{"formula": "rhombohedral CsH3Mg", "sg": "R-3m, #166", "case": "interstitial Li (Li_i), chemical potentials set by the host's decomposition products", "xc": "r2SCAN with HSE06 band edges", "remark": "further charges may be stable", "defect formation energy E^f for a mid-gap Fermi level [eV]": 0.13}
{"formula": "orthorhombic K2MnNaO4(001) slab", "sg": "Fddd, #70", "case": "outermost layer K, subsurface Na, from the bulk band edges", "xc": "r2SCAN+U", "electron affinity [eV]": 1.16}